Simulation summary

Sc5C3N (P63mc, #186); PBEsol; bulk modulus B 125 GPa
SrMgAg5 (I-4m2); PET-OMAD-S (machine-learned potential); bulk modulus B 67 GPa
Hf2GaN (P63/mmc); PBEsol; bulk modulus B 172 GPa
SrCu2Sn (R-3m, #166); MACE-MPA-0 (machine-learned potential); bulk modulus B 49 GPa